Formula & Symmetry & Functional & Stiffness matrix element C11 [GPa] & Stiffness matrix element C12 [GPa] & Stiffness matrix element C13 [GPa] & Stiffness matrix element C22 [GPa] & Stiffness matrix element C23 [GPa] & Stiffness matrix element C33 [GPa] \\
\hline
Sr3IrGa & Pmmn & DFT (r2SCAN) & 58.0 & 29.3 & 22.9 & 31.7 & 3.8 & 57.6 \\